First-principles data

When Cu₂Zn in Fm3̄m, No. 225 is calculated with r²SCAN, the net magnetic moment is 0.0 μB/atom.